Computed values

[HSE06 + transition-state theory with a kT/h prefactor] near-interface Si dangling bond (back bonds: 2 Si, 1 O) in SiO2 on Si(001), 1.2 Å into the Si from interface 1, total charge 0, reaction: Si-H → bare Si + H on a nearby anion (remark: one path at one site in one model; this method missed its lab check): log10 of the zero-point-energy-corrected forward reaction frequency in Hz (s⁻¹) at 125 °C = -24.9, log10 of the zero-point-energy-corrected forward reaction frequency in Hz (s⁻¹) at 400 °C = -9.2
[RPBE + transition-state theory with a kT/h prefactor] Ge-centred dangling bond with Si₂Ge back-bonds near the SiO2/Si0.5Ge0.5(001) interface with Si0.5Ge0.5 at its own relaxed lattice constant, 0.5 Å into the Si0.5Ge0.5 from interface 2, total charge 0, reaction: Ge• + H2O → Ge-OH + H (remark: one path at one site in one model; the released atom ends up bonded, not free; not checked against measurements): log10 of the zero-point-energy-corrected forward reaction frequency in Hz (s⁻¹) at 125 °C = 1.6, log10 of the zero-point-energy-corrected forward reaction frequency in Hz (s⁻¹) at 400 °C = 6.4, base-10 logarithm of the reverse rate constant (s⁻¹) including zero-point energy at 125 °C = 5.0, base-10 logarithm of the reverse rate constant (s⁻¹) including zero-point energy at 400 °C = 8.5